Calculated properties

| compound | space group | system | method | density of states within about 0.4 eV of the Fermi level [states/eV per atom] |
|---|---|---|---|---|
| Zr6CN3 | R3, no. 146 | S replacing N (SN) (site 1 of 3), substituted fraction x = 1/9 | DFT-r2SCAN | 0.498 |
| Hf2TiC3 | P-3m1, no. 164 | neutral interstitial C (C_i), periodic cell with 24 atoms | MS2 | 0.180 |